Computed values

| crystal | case | method | remark | ¹⁷O NMR quadrupolar coupling parameter C_Q [MHz] |
|---|---|---|---|---|
| amorphous InGaZnO4 (cooled at 270 K/ps) | O atom (bonded to 3 In and 1 Ga at 1.95 to 2.20 Å), defect-free, quenched sample 1 | LAK on r2SCAN geometries | such values missed their lab check; a learned potential made the glass | 1.17 |